When the Sn–Y complex (Sn(Hf)–Y(Hf)) in monoclinic HfO2 (charge +1, spin 1, about C1 symmetry, nucleus: O with 3 Hf at 2.05 to 2.21 Å, 2.59 Å from the atom with the most spin) is calculated with HSE, the ¹⁷O isotropic hyperfine coupling constant is -8.81 MHz, the ¹⁷O anisotropic HFCC A_aniso (A∥ = A_iso + 2A_aniso) is -8.44 MHz, the ¹⁷O quadrupole coupling constant is -2.31 MHz, the EFG asymmetry parameter η is 0.68, the atomic spin population (Voronoi partitioning) is 0.098 electrons and the Ns↑ − Ns↓ in the atom's PAW sphere is 0.003 electrons.
When the reaction Bi (adatom) + Sb (top layer) → Bi (top layer) + Sb (adatom) (incorporation of an adatom) on clean GaSb(110) (1.58 nm² cell) is calculated with HSE06-D3(BJ)//r²SCAN+rVV10 (remark: not checked against measurements), the incorporation energy (negative if favourable) is 0.24 eV.
We ran RPBE//r²SCAN+rVV10 on the reaction F* + H* → HF(g) (recombinative desorption) at neighbouring atoms of two dimers in one row (Ge-F and Ge-H) on otherwise hydrogen-covered germanium (001)-(2×1) surface (2.56 nm² cell) (remark: not checked against measurements) and found that its ΔE_rxn (separated products) is 1.41 eV, its pre-desorption reaction energy (to adsorbed products) is 1.30 eV and its product desorption energy is 0.11 eV.
We ran RPBE//rev-vdW-DF2 on the elementary step cyclo[C(O)CCH2CHCCCH2CH2]* + O* -> cyclo[C(O)CCHCHCCCH2CH2]* + OH* on the Ir(100) surface and found that its activation barrier from reactants adsorbed at infinite separation is 1.41 eV.
We ran r²SCAN on a Zn atom (bonded to 4 O; to 5 O without the defect; 2.35 Å from the defect) at an O vacancy (charge +2; the missing O was bonded to 4 In and 1 Zn; nearest metals In at 2.3 Å, In at 2.3 Å, Zn at 2.4 Å, In at 2.4 Å and In at 2.5 Å) in a-InZnO (In:Zn = 2:1) (remark: such values missed their lab check; a learned potential made the glass) and found that its zinc-67 quadrupolar coupling C_Q is 32.2 MHz and its EFG asymmetry parameter η is 0.40.
When an In atom (with a share of the trapped electrons; neighbours O at 2.10, 2.17 and 2.28 Å; nearest metal Ga at 2.66 Å; 1.72 Å from the defect) at an O vacancy with one H 3.6 Å away (charge -1; as H on metal; the missing O was bonded to 1 In, 2 Ga and 1 Zn; the metals nearest to the vacant site are Ga at 1.3 Å, In at 1.7 Å, Zn at 2.7 Å, Ga at 3.1 Å and Zn at 3.3 Å) in amorphous In-Ga-Zn-O (In:Ga:Zn = 2:1:3) is calculated with r²SCAN ΔSCF (remark: not checked against measurements; a learned potential made the glass; metals trap two of the electrons, and in HSE06 such forms are almost never as stable as charge +1; without the cell's charged background, about 0.2 eV higher per unit of positive charge), the EB(In 3d) − ⟨EB(In 3d, defect-free film)⟩ is -0.10 eV.
When an O atom (bonded to 3 In at 2.05 to 2.13 Å) in a-InZnO (In:Zn = 5:1) (defect-free, quenched sample 3) is calculated with LAK on r²SCAN geometries (remark: such values missed their lab check; a learned potential made the glass), the nuclear quadrupole coupling constant C_Q of ¹⁷O is 3.56 MHz.
We ran transition-state theory on r²SCAN+rVV10 on one N2 molecule in Ga2O3 in the amorphous state (at one cell's bottleneck, centred 1.81 Å from the nearest atom of the undisturbed glass, closest contact N to O 2.26 Å) (remark: not checked against measurements; a learned potential made the glass; bonds of the glass change; for the intact gas, which may also react with the glass; the barrier is only a lower bound for its path; uncertain by an order of magnitude or more; a real film may be far more permeable) and found that its log₁₀[P/(mol m⁻¹ s⁻¹ Pa⁻¹)] (that cell, dilute gas, 25 °C) is -74.3, its log₁₀[P/(mol m⁻¹ s⁻¹ Pa⁻¹)] (that cell, dilute gas, 200 °C) is -52.6 and its log₁₀[P/(mol m⁻¹ s⁻¹ Pa⁻¹)] (that cell, dilute gas, 400 °C) is -41.5.
When Ca incorporated on the Hf sublattice (Ca(Hf)) in HfZrO4 (Cmmm, #65) is calculated with r²SCAN with HSE06 band edges + a polaron self-interaction correction (remark: such peaks were too low in GaN), the PL band maximum ħω_max for radiative capture of a CBM electron in charge state -1 is 3.09 eV.
We ran LAK ΔSCF on r²SCAN geometries on an O atom (bonded to 2 Hf at 2.12 to 2.26 Å and 2 Zr at 2.17 to 2.23 Å; 3.6 Å from the defect's centre; 4.1 Å into the orthorhombic Hf0.5Zr0.5O2 from the electrode's outer plane that the polarization points towards) at interstitial H (1.4 Å outside the electrode's outer plane that the polarization points towards) in a stack of Hf0.5Zr0.5O2 (orthorhombic) between two W(001) contacts (remark: atoms' shifts narrowly missed their lab check; one small model of the interface) and found that its ΔBE (O 1s, same atom, with defect minus without) is 0.07 eV.
We ran r²SCAN ΔSCF on the Cl–Ga complex (Cl(O)–Ga(Al)) in α-Al2O3 (charge -1, atom: Ga with 3 O at 2.04 to 2.16 Å and 1 Cl at 2.55 Å, part of the defect) (remark: such values missed their lab check, which had only other elements) and found that its Ga 2p core-level binding energy shift relative to substitutional Ga on the Al site in charge state 0 is -2.43 eV, its Ga 2p initial-state CLS vs. Ga_Al (q = 0) is -2.02 eV and its final-state contribution to the Ga 2p core-level shift relative to Ga on the Al site in charge state 0 is -0.41 eV.
When the Al–Sr complex (Al(La)–Sr(La)) in hexagonal La2O3 (P-3m1, #164) (charge 0, spin 1/2, about C1 symmetry, nucleus: O with 5 La at 2.63 to 2.79 Å and 3 O at 2.74 to 2.98 Å, with the most spin) is calculated with r²SCAN on HSE06 geometries (remark: a lower, rearranged state exists), the ¹⁷O quadrupole coupling constant is -13.1 MHz and the atomic spin population (Voronoi partitioning) is 0.745 electrons.
We ran DD-RSH-CAM on Bi on Al's site in Al7BN8 (Cm) (an ordered alloy, on the 4b site with 4 N neighbours at a mean 1.88 Å) and found that its highest stable charge state is 2 e.
We ran PBEsol on r²SCAN geometries on an O vacancy (0.9 Å outside the electrode's outer plane; nearest its centre are Hf at 1.8 Å, Ti at 1.9 Å and Ti at 2.0 Å) in a stack of monoclinic HfO2(001) sandwiched between TiN(111) electrodes (remark: atoms' shifts narrowly missed their lab check; one small model of the interface) and found that its defect-induced Hf 4f core-level binding-energy shift without final-state effects, for an individual atom 1.8 Å from the defect centre is 0.21 eV, its defect-induced Ti 2p core-level binding-energy shift without final-state effects, for an individual atom 1.9 Å from the defect centre is -0.19 eV, its defect-induced Ti 2p core-level binding-energy shift without final-state effects, for an individual atom 2.0 Å from the defect centre is -0.46 eV, its defect-induced Ti 2p core-level binding-energy shift without final-state effects, for an individual atom 2.2 Å from the defect centre is -0.34 eV, its defect-induced O 1s core-level binding-energy shift without final-state effects, for an individual atom 2.4 Å from the defect centre is 0.24 eV and its defect-induced N 1s core-level binding-energy shift without final-state effects, for an individual atom 2.6 Å from the defect centre is 0.03 eV.
We ran LAK on r²SCAN geometries on an In atom (bonded to 6 O; 3.28 Å from the defect) at an O vacancy with one H 3.9 Å away (charge -1; as H on metal; the missing O was bonded to 1 In, 2 Ga and 1 Zn; the metals nearest to the vacant site are Ga at 1.8 Å, In at 2.0 Å, In at 2.2 Å, Zn at 2.5 Å and In at 3.2 Å) in amorphous In-Ga-Zn-O (In:Ga:Zn = 1:2:1) (remark: such values missed their lab check, which had only other elements; a learned potential made the glass; the structure isn't a minimum in HSE06; metals trap two of the electrons, and in HSE06 such forms are almost never as stable as charge +1) and found that its ¹¹⁵In NMR quadrupolar coupling parameter C_Q is -274 MHz.
We ran rev-vdW-DF2 on the band of the antisymmetric C-H stretch of CH3 bonded to N (2 modes per cell) at the reacting site before the step NMe2* → NMe* + CH3* (earlier: NMe2 is adsorbed alone) on bare molybdenum (110) substrate (1.1 nm² cell) (remark: not checked against measurements) and found that its per-cell infrared absorption intensity for light polarized normal to the surface is 1.7 km/mol.
When a Si atom (in SiH3; bonded to 3 H, and to N of the surface) of reacted SiH3Cl (split into SiH3 (on N and Ti) and Cl (on Ti)) on bare TiN (100) substrate (coverage 0.86 per nm²) is calculated with r²SCAN ΔSCF on r²SCAN+rVV10 geometries (remark: not checked against measurements; other products may be lower), the Si 2p3/2 CLS (reference: Si bonded to 3 H and Cl in SiH3Cl gas, WF of the adsorbate-free surface added) is -3.65 eV, the initial-state part of the Si 2p3/2 shift (relative to Si bonded to 3 H and Cl in gaseous SiH3Cl, after adding the adsorbate-free surface's work function) is -0.82 eV and the final-state (screening) part of the Si 2p3/2 shift (relative to Si bonded to 3 H and Cl in gaseous SiH3Cl, after adding the adsorbate-free surface's work function) is -2.83 eV.
We ran r²SCAN+rVV10 on the band of the antisymmetric deformation of CH3 bonded to N (mixed with the antisymmetric deformation of CH3 bonded to C; 2 modes per cell) at the reacting site after the step N-Hf(NH2)(NEtMe)2* + NH3 → N-Hf(NH2)2(NEtMe)* + HNEtMe (earlier: Hf(NEtMe)4 binds at N-H and loses NEtMe as HNEtMe, then NH3 replaces the grafted group's NEtMe with NH2, releasing HNEtMe) on β-Si3N4(0001) surface terminated with 6.0 NH2 and 6.0 NH per nm² (1.5 nm² cell) (remark: such values missed their lab check in r2SCAN+rVV10; the product may have lower forms) and found that its harmonic band position averaged over modes with intensities as weights is 1484 cm⁻¹ and its harmonic wavenumber with deuterium substituted for hydrogen is 1066 cm⁻¹.
We ran HSE on Si3N4/GaN(1-100) interface with a nearby nitrogen vacancy (3.5 Å into the amorphous Si3N4 from interface 2, at a site bonded to 3 Si) (remark: one site in one model; the defect moves or rebonds away from this site; this method missed its lab check) and found that its (+1/-1) charge transition level above the VBM of GaN is 3.18 eV, its (+1/-1) charge transition level below the CBM of GaN is 0.03 eV, its defect level (+1/-1) above EV of a-Si3N4 is 2.23 eV and its depth of the (+1/-1) defect level below the conduction band edge of amorphous Si3N4 is 2.21 eV.
When an ordered monolayer of the sulfonic acid C10H5F17O3S (R-SO3H → RSO3* + H*, R = 1H,1H,2H,2H-perfluorodecyl, H* on a surface anion) on uncoated AlN(10-10) substrate (2.16 molecules per nm², 1 per cell) is calculated with optB88-vdW on rev-vdW-DF2 geometries (remark: this kind of calculation missed its lab check; such changes were mostly too negative), the coating-induced vacuum level shift without band bending is -0.48 eV.
When gaseous Te(NH2)(NHtBu) (name: amido(tert-butylamido)tellurium) is calculated with ωB97M-V//ωB97X-D3(BJ) (remark: not checked against measurements; the ion is at best metastable), the adiabatic ionization energy is 7.26 eV.
We ran ωB97X-D3(BJ) on Ir(acac) + SiH2Cl2 → Ir(SiH2Cl)(acac)Cl (oxidative addition, gas phase) (acac: acetylacetonate) (remark: a species has a lower, rearranged form; an atom bridges the metal and another atom in the product) and found that its q_Hirshfeld(Ir) in the product is 0.13 e.
When the etch step (*N)(*O)2SiF + H2O(g) → (*O)2SiF(OH) + *NH (H2O breaking the Si-N back bond) on amorphous Si2N2O with 1.7 NH2, 3.4 OH and 3.4 NH per nm² (at the Si that starts bonded to F at 1.59, O at 1.62, O at 1.62 and N at 1.70 Å, whose 1.70 Å bond breaks, 1.18 nm² cell) is calculated with HSE06-D3(BJ)//r²SCAN+rVV10 (remark: one patch of a glass that a learned potential made; one site of one small amorphous model; the surface is metastable, as it has a lower form), the computed energy gap Eg of the thin slab with its surface states prior to the reaction is 5.28 eV, the HOMO level of the slab before the etch step (E_vac = 0) is -6.67 eV and the vacuum-referenced lowest unoccupied eigenvalue of the slab prior to the step is -1.39 eV.
We ran PBEsol on HSE06 geometries on the B–B complex (B(C)–B(C)) in C (Fd-3m, #227) (charge -1, spin 1/2, about D3d symmetry, nucleus: C with 4 C at 1.53 to 1.54 Å, 3.81 Å from the atom with the most spin, mean of 6 alike) and found that its isotropic ¹³C hyperfine coupling constant is 3.65 MHz, its ¹³C anisotropic hyperfine parameter b (A∥ = a + 2b) is 1.02 MHz and its atomic spin population (Voronoi partitioning) is 0.006 electrons.
When antipolar Pbca Hf0.5Zr0.5O2 co-doped with 3.12% La and 3.12% Gd on the cation sublattice and charge-compensated by 1.56% vacancies on the O sublattice (stress-free, one quasi-random Hf15Zr15LaGdO63 cell) is calculated with GGA-PBEsol (remark: not checked against measurements), the energy difference from the polar Pca2_1 phase, E − E(Pca2_1) is -11.8 meV per formula unit.
We ran r²SCAN+rVV10 on MeOH adsorbed on α-cristobalite SiO2(101) with 4.9 Si-H per nm² (coverage 0.61 per nm², intact) and found that its E_def(surface) is 0.03 eV, its adsorbate preparation energy is 0.00 eV, its interaction energy of the deformed adsorbate and surface is -0.38 eV, its nonlocal vdW term of the adsorption energy is -0.14 eV, its ΔZPE_ads is 0.04 eV and its highest harmonic wavenumber of the adsorbate is 3773 cm⁻¹.
When the As–C complex (As(B)–C(As)) in zinc blende BAs (in its lowest form at each charge) is calculated with r²SCAN (remark: not checked against measurements), the V_rel (q = -1, EF = VBM) is 1.2 Å³, the trace of the relaxation volume tensor for q = -1, EF at the CBM is 2.4 Å³, the linear strain dependence of the formation energy under in-plane biaxial tension on (001), defect charge -1, Fermi level pinned at the valence band edge is -17 meV/%, the minimum ∂E_form/∂ε over orientations, uniaxial tension along [110] with lateral relaxation, charge state -1, Fermi level at Ev is -64 meV/% and the strain coefficient of the formation energy (tension positive) for uniaxial loading along [110] with free lateral relaxation, most positive over orientations, charge -1, Fermi level at EV is 48 meV/%.
When Cr on B's site in BN (F-43m) (charge -2, spin 5/2, about Td symmetry, nucleus: N with 4 B at 1.56 to 1.57 Å, 4.69 Å from the atom with the most spin, mean of 4 alike) is calculated with HSE, the principal component of A(¹⁴N) with the smallest absolute value is 0.61 MHz, the ¹⁴N HFC principal value Aii (second largest in magnitude) is 0.61 MHz, the A(¹⁴N) principal value (largest in magnitude) is 0.74 MHz and the core spin-polarisation contribution to the ¹⁴N Fermi contact term is 0.02 MHz.
We ran HSE on an O vacancy near the interface of SiO2 on Si(001) (5.3 Å into the amorphous SiO2 from interface 1) (remark: one site in one model; one charge is only metastable; this method missed its lab check) and found that its thermodynamic transition level ε(+2/0) relative to the Si valence band maximum is -1.60 eV and its thermodynamic transition level ε(+1/0) relative to the Si valence band maximum is -3.20 eV.
When a Ga atom (bonded to 4 O; 2.90 Å from the defect) at interstitial H (charge +1; as a hydroxyl; nearest metals Zn at 2.3 Å, Ga at 2.4 Å, Ga at 2.9 Å, Zn at 3.0 Å and Ga at 3.1 Å) in amorphous Ga-Zn oxide (Ga:Zn = 2:1) is calculated with HSE06 on r²SCAN geometries (remark: such values missed their lab check; a learned potential made the glass; includes a lasting rearrangement of the glass), the nuclear quadrupole coupling constant C_Q of ⁷¹Ga is 16.3 MHz.
When the F–H complex (F(O)–H(i)) in ZrSiO4 (I41/amd, #141) (charge -1, spin 1/2, about C1 symmetry, nucleus: F with 1 Si at 1.96 Å, 1 H at 2.03 Å and 2 Zr at 2.25 to 2.30 Å, part of the defect, 2.3 Å from the atom with the most spin) is calculated with PBEsol on HSE06 geometries, the atomic spin population (Voronoi partitioning) is 0.022 electrons.
We ran ωB97M-V//ωB97X-D3(BJ) on the reactant complex of the gas-phase oxidative addition Ru(CH3)Cp(CO) + Cl2 → Ru(CH3)CpCl2(CO) (singlet) (remark: not checked against measurements) and found that its H_rel (298 K, separated reactants as zero) is -72.8 kJ/mol.